Calculated properties

Q: What does r2SCAN give for Cu₂PbBa₂Tl₂O₈ (I4/mmm)?
A: The enthalpy of formation is -1.40 eV/atom.

Task: estimate the r2SCAN+rVV10 result for the copper nickel telluride Cu₂NiTe₃ (P2₁/m).
Answer: DOS at EF with SOC 0.64 per eV per atom

Q: What does r2SCAN give for CuSr₂O₂F₂ (I4/mmm)?
A: The mean atomic volume is 14.1 Å^3/atom.

Q: What does r2SCAN give for ordered W₀.₂Mo₀.₈ (I4/m)?
A: The DOS at EF with SOC is 0.51 per eV per atom.

Task: estimate the r2SCAN result for intermetallic WMnRh₂ (P4/mmm).
Answer: W 5d partial density of states at the Fermi level per eV per W atom 0.73, Mn 3d partial density of states at the Fermi level per eV per Mn atom 0.85 and Rh 4d partial density of states at the Fermi level per eV per Rh atom 0.55

Task: estimate the r2SCAN+U result for NiSbAsO6 (P-31c).
Answer: energy above the convex hull 63 meV atom⁻¹, ρ 6.13 g/cm³ and formation energy with SOC -1.449 eV/atom

Task: estimate the r2SCAN result for the holmium rhodium silicide Ho₂RhSi₃ (P6₃/mmc).
Answer: electron occupation of the 5d subshell per holmium atom 2.2, occupied Ho 5d band centre relative to EF -2.80 eV, electron occupation of the 4d subshell per rhodium atom 8.4, occupied Rh 4d band centre relative to EF -2.83 eV, electron occupation of the 3p subshell per silicon atom 2.9 and occupied Si 3p band centre relative to EF -3.58 eV

Task: estimate the r2SCAN result for intermetallic Mo₂FeNi (P4/mmm).
Answer: mean atomic volume 13.2 Å^3/atom

Task: estimate the r2SCAN+rVV10 result for the cesium silver zirconium telluride Cs₂Ag₂ZrTe₄ (C222).
Answer: magnitude of the Zr quadrupole coupling constant 0.346 MHz, Zr NQR frequency ν_NQR (highest line) 0.095 MHz, main component Vzz of the EFG tensor at Te 15.6 ×10²¹ V/m² and EFG asymmetry parameter η at the Te site 0.74

Task: estimate the r2SCAN result for intermetallic Pd₃Zn₈ (C2/m) (remark: metallic, and in good metals electrons carry most of the heat).
Answer: K/G 3.40, longitudinal sound velocity vL 4.50 km/s, transverse speed of sound 2.07 km/s, Debye sound velocity vD 2.33 km/s, θD 289 K and lower limit of lattice thermal conductivity 0.83 W/mK

Q: What does r2SCAN give for the strontium niobium germanide SrNbGe₃ (P6₃/mmc)?
A: The CIELAB lightness is 75, the CIE a* is 4, the CIELAB b* (+ yellow, − blue) is 0.00 and the chroma in the CIE L*a*b* colour space is 4.

Task: estimate the r2SCAN result for ZnZr8N4 (I4/m).
Answer: K0 145 GPa

Task: estimate the r2SCAN+rVV10 shifted to the HSE06 gap result for the gallium selenide GaSe₂ (P1).
Answer: calculated absorption threshold measured from the band-gap energy 0.16 eV, E_onset (direct absorption, α = 10/μm) 2.76 eV, direct optical absorption coefficient α at λ = 589 nm 0.00 per μm and ideal solar cell efficiency η (thickness L = 0.5 μm, direct absorption) 17.0 %

Task: estimate the r2SCAN result for intermetallic Hf₂FeRh (Fm3̄m).
Answer: N(EF) 0.46 per eV per atom

Q: What does r2SCAN give for the sodium lithium zinc fluoride NaLiZnF₄ (Cmcm)?
A: The mean Bader basin volume V_Bader of Na is 7.8 Å3, the mean Bader basin volume V_Bader of Li is 3.0 Å3, the mean Bader basin volume V_Bader of Zn is 11.4 Å3 and the mean Bader basin volume V_Bader of F is 16.2 Å3.

Q: What does r2SCAN give for La2Si2O7 (C2/m)?
A: The electron occupation of the 2p subshell per oxygen atom is 5.0 and the VBM-referenced center of mass of the occupied O 2p partial DOS is -1.98 eV.

Q: What does r2SCAN+U give for KAg2CeI6 (R-3)?
A: The saturation magnetisation μ_0M_s is 0.026 T.

Q: What does r2SCAN give for CaCO₃ (P1̄)?
A: The mean Bader basin volume V_Bader of Ca is 11.9 Å3, the mean Bader basin volume V_Bader of C is 3.1 Å3 and the mean Bader basin volume V_Bader of O is 15.0 Å3.

Task: estimate the r2SCAN+rVV10 result for the potassium cerium actinium telluride K₂CeAcTe₄ (P2/m).
Answer: energy above the convex hull 4 meV atom⁻¹, E_coh 4.21 eV/atom, ρ 5.05 g/cm³ and formation energy with SOC -1.701 eV/atom

Q: What does r2SCAN give for the titanium manganese iridium germanide TiMnIrGe (F4̄3m)?
A: The CBM effective mass is 0.59 m₀.

Task: estimate the r2SCAN+rVV10 result for C12H10Br2O6 (P21/c).
Answer: CBM effective mass 6.70 m₀

Q: What does r2SCAN give for the yttrium manganese carbide Y₁₀Mn₁₃C₁₈ (I4̄3m)?
A: The mean Bader basin volume V_Bader of Y is 13.4 Å3, the mean Bader basin volume V_Bader of Mn is 11.5 Å3 and the mean Bader basin volume V_Bader of C is 13.5 Å3.

Task: estimate the r2SCAN result for intermetallic SrAuGa (Imm2).
Answer: ωp 3.64 eV, vF,rms 5.00 ×10⁵ m/s, ρ0λ product 21.0 ×10⁻¹⁶ Ω m², smallest intraband plasma frequency 2.18 eV, maximum plasma frequency 4.99 eV and ρλ product along the best axis 11.7 ×10⁻¹⁶ Ω m²

Q: What does r2SCAN give for the lithium thallium zinc fluoride Li₃TlZn₄F₁₂ (Im3̄)?
A: The electron occupation of the 2p subshell per fluorine atom is 5.8 and the VBM-referenced center of mass of the occupied F 2p partial DOS is -3.56 eV.

Task: estimate the r2SCAN+rVV10 result for C15H15CuN2O6P (P-1).
Answer: average net Bader charge per N atom -1.32 e, average net Bader charge per H atom 0.20 e, average net Bader charge per Cu atom 1.22 e, average net Bader charge per C atom 0.20 e, average net Bader charge per P atom 3.66 e and average net Bader charge per O atom -1.38 e

Q: What does r2SCAN shifted to the HSE06 gap give for the calcium silver fluoride Ca₃Ag₂F₈ (P2/m)?
A: The long-wavelength refractive index is 1.46, the electronic part of the relative permittivity (εel) is 2.15, the index of refraction at 589 nm is 1.48, the Δn (long-wavelength limit) is 0.020, the birefringence at 589 nm is 0.022 and the Abbe's number is 51.

Task: estimate the r2SCAN result for Y5Ir2Zn (I4/mcm) (remark: metallic, and in good metals electrons carry most of the heat).
Answer: K/G 2.76, longitudinal sound velocity vL 3.58 km/s, transverse speed of sound 1.77 km/s, Debye sound velocity vD 1.99 km/s, θD 203 K and lower limit of lattice thermal conductivity 0.47 W/mK

Q: What does r2SCAN give for Hf5N4 (I4/m)?
A: The resistivity–mean free path product along the worst axis is 23.8 ×10⁻¹⁶ Ω m².

Q: What does r2SCAN give for FeRuIrGa (F-43m)?
A: The on-site magnetic moment m_Fe is 3.31 μ_B, the on-site magnetic moment m_Ru is 0.57 μ_B and the on-site magnetic moment m_Ir is 0.39 μ_B.

Q: What does r2SCAN+rVV10 shifted to the HSE06 gap give for Li2Pb2WO6 (P-3)?
A: The E_onset (direct absorption, α = 1/μm) is 3.79 eV, the calculated absorption threshold measured from the band-gap energy is 0.92 eV, the E_onset (direct absorption, α = 10/μm) is 4.09 eV, the direct optical absorption coefficient α at λ = 589 nm is 0.00 per μm and the ideal solar cell efficiency η (thickness L = 0.5 μm, direct absorption) is 0.2 %.

Task: estimate the r2SCAN result for intermetallic Zr₂AlSn (P2₁/m).
Answer: ε″ (interband, 3 eV) 13 and ε″ (interband, 5 eV) 11

Q: What does r2SCAN give for ordered Cd₀.₁₂₅Zn₀.₈₇₅Se (F4̄3m)?
A: The electron occupation of the 4d subshell per cadmium atom is 10, the VBM-referenced center of mass of the occupied Cd 4d partial DOS is -7.92 eV, the electron occupation of the 3d subshell per zinc atom is 10, the VBM-referenced center of mass of the occupied Zn 3d partial DOS is -6.40 eV, the electron occupation of the 4p subshell per selenium atom is 5.2 and the VBM-referenced center of mass of the occupied Se 4p partial DOS is -2.42 eV.